DFT results

Q: What does r2SCAN+rVV10 with HSE06 band edges give for Cmcm BaZnOS(001) on P-6m2 GaSe(0001)?
A: The valence band offset (BaZnOS relative to GaSe) is 0.601 eV and the conduction band offset (BaZnOS relative to GaSe) is 2.20 eV.

Task: estimate the r2SCAN+rVV10 result for an orthorhombic Cu3Sn(001)/tetragonal Sr2Nb5O9(001) junction.
Answer: work of separation per unit area 1.25 J/m2, closest atomic contact across the interface 2.34 Å and contact potential difference V_CPD 3.65 eV

Task: estimate the HSE06 + spin-orbit coupling result for InP/Zn0.3125Mg0.6875Se on InP(110) (remark: this method failed a lab check: barrier for electrons).
Answer: conduction band offset (Zn0.3125Mg0.6875Se relative to InP) 0.526 eV

Task: estimate the r2SCAN+rVV10 result for a cubic Cu(100)/monoclinic HfZrO4(001) [ferroelectric hafnia (100)] junction (remark: this method failed a lab check: work of separation).
Answer: work of separation per unit area 1.16 J/m2